Calculated properties

## tetragonal W4CoSi (P4/mcc)
r²SCAN results
bulk modulus: 312 GPa

## orthorhombic Ti6Re2Os3Hg5 (Pmmm)
r2SCAN+rVV10 results
volume: 17.8 Å^3/atom